Calculated properties

Within DFT (PBEsol), W_6 cluster on the clean Ti-terminated TiN(111) surface (lowest-energy 3D or upright configuration) (remark: the slab's magnetism may be an artefact) is found to have a shortest W-W bond length in the cluster of 2.40 Å, a shortest adsorbate–Ti(surface) distance of 2.55 Å, a net Bader charge of the cluster of -2.74 e, a ms of the cluster (Hirshfeld, net) of 0.0 μB and an adhesion energy relative to the free cluster frozen in its supported geometry (positive = bound) of 18.66 eV.